Computed values

Within HSE06 ΔSCF on HSE06+D3(BJ) geometries, a Hf atom (bonded to 7 O at 2.09 to 2.32 Å; 5.5 Å into the amorphous HfO2 from the interface) in a stack of amorphous HfO2 on monolayer WS2 (remark: atoms' shifts narrowly missed their lab check; one small model of the interface; the frozen core made Hf's shifts 21% too large in test molecules) is found to have a ΔBE(Hf 4f) vs. the amorphous HfO2 interior mean of 0.33 eV. an isolated pair of neutral Mg and Ba atoms (lowest electronic state found, relative to the separate atoms) was studied in scalar-relativistic CCSD(T) (remark: not checked against measurements), where its interatomic potential at 2 Å equals 6.368 eV, its interatomic potential at 2.2 Å equals 4.070 eV, its interatomic potential at 2.4 Å equals 2.779 eV, its interatomic potential at 2.6 Å equals 2.012 eV, its interatomic potential at 2.8 Å equals 1.399 eV and its interatomic potential at 3 Å equals 0.915 eV. Within HSE06-D3(BJ)//r²SCAN+rVV10, the reaction O-H* + Hf(OtBu)4 → O-Hf(OtBu)3* + tBuOH (Hf(OtBu)4 = tetrakis(tert-butoxo)hafnium) at a full inhibitor layer of bis(dimethylamino)dimethylsilane (bound by SiMe2(NMe2)2 + H* → SiC4H12N* + C2H7N; 2.1 per nm²), less one molecule per cell, on amorphous SiO2 film surface with an areal OH density of 4.1/nm² (simulation cell cross-section 1.45 nm²) (remark: not checked against measurements; one patch of a glass that a learned potential made; the reference layer relaxed to a lower form; the slab has a lower form) is found to have an apparent activation energy relative to the separated reactants of -0.48 eV, a reaction energy before product desorption, relative to the separated reactants of -0.87 eV and a reaction energy to the fully separated products, referenced to the separated reactants of -0.73 eV. O interstitial in amorphous In-Ga-O (In:Ga = 2:1) (site with a peroxide configuration at q = 0, O–Ga and O–In bonds of 1.90 and 2.28 Å on one O and 1.89 and 2.48 Å on the other, respectively) was studied in hybrid DFT (HSE06) (remark: a learned potential made the glass; not checked against measurements, and a related check on crystals missed; a single hole may be bound too weakly; one site in one model; a lower form of another sort isn't counted), where its correlation energy U equals -0.82 eV. Within ωB97M(2)//PBE0-D3(BJ), the gas-phase reaction AlH(CH3)2 → AlH(CH2) + CH4 (remark: not checked against measurements) is found to have a heat of reaction, ΔH, at 298 K of 262.2 kJ/mol. Within DFT (r2SCAN), F-doped SnO2 (P42/mnm, 1.04% of O sites substituted, 5.7×10²⁰ cm⁻³) (neutral dopants in a periodic supercell, undoped r2SCAN lattice parameters, without SOC) (remark: not checked against measurements) is found to have a doped-to-undoped band velocity ratio at the Fermi surface, corrected for supercell band folding of 1, a band-unfolding weight on the Fermi surface of 99 %, a fluorine admixture in the band at the Fermi energy of 0.4 % and a contribution of the replaced host atom to the band at the Fermi surface before doping of 0.5 %. Within DFT (r2SCAN), an O atom (bonded to 1 In and 2 Ga; to 3 Ga without the defect; 2.56 Å from the defect) at interstitial H (charge -1; as H on metal; nearest metals Ga at 1.5 Å, Zn at 2.3 Å, Ga at 2.5 Å, Ga at 2.9 Å and Zn at 3.0 Å) in a-InGaZnO4 (remark: not checked against measurements; a learned potential made the glass; the structure isn't a minimum in HSE06; usually not the lowest form at this charge; without the cell's charged background, about 0.2 eV higher per unit of positive charge; with the core hole its sign may differ) is found to have a ΔE_B(O 1s, initial state) with respect to the pristine-film O average of -0.26 eV and an initial-state O 1s core-level binding energy shift relative to the same atom in the defect-free structure of -0.31 eV. the reaction TiCp2* → Ti(cyclo[CCHCHCHCH])(Cp)* + H* on N/Ti-terminated TiN(100) was studied in RPBE//rev-vdW-DF2, where its E_a from the adsorbed reactant equals 0.68 eV. Within transition-state theory on PBEsol, a single Rh adatom at an A step (with a square microfacet), with Mn in every second site of its edge, of Rh(111) (remark: the same calculation in r2SCAN+rVV10 missed its lab check on barriers; the adatom is metastable, as it's lower once it enters or rearranges the surface; the added element's arrangement is assumed) is found to have a hopping rate per path along the step edge, at its foot, at 25 °C of 0.010 s⁻¹, a hopping rate per path along the step edge, at its foot, at 100 °C of 9.7 s⁻¹, a hopping rate per path along the step edge, at its foot, at 250 °C of 23000 s⁻¹ and a hopping rate per path along the step edge, at its foot, at 400 °C of 1.7e+06 s⁻¹. nickel impurity at the CSL Σ3 (112)[1-10] symmetric tilt boundary in face-centred cubic copper (solute swapped for a Cu atom 3.0 Å from the plane of the boundary, one per 0.63 nm² of boundary area) was studied in DFT (r2SCAN) (remark: this method missed its lab check), where its ΔE_seg (bulk Cu substitutional reference, negative = exothermic segregation) equals -0.02 eV. Within ωB97M-V//ωB97X-D3(BJ), the gas-phase dissociation InCl2(dmp)⁻ → InCl2 + dmp⁻ (dmp: 3-dimethylaminopropyl) (remark: not checked against measurements) is found to have an energy of dissociation at 0 K of 4.21 eV. Cu migration by the interstitial mechanism in beta-Ga2O3 (space group C2/m) (path: the lowest for long-range travel along one line, charge +2) was studied in DFT (r2SCAN) (remark: a rival form or path lies close; the supercell may bias an open shell's anisotropy; not checked against measurements), where its strain derivative of the migration barrier for biaxial strain in the (001) plane (tensile positive) equals -92 meV/% and its slope of the hopping barrier versus tensile strain for uniaxial loading along [100] equals -28 meV/%.